Calculated properties

With HSE06, we obtain for LiSrLaF₆ (space group No. 174) a magnetization M of 0.00 μ_B/atom.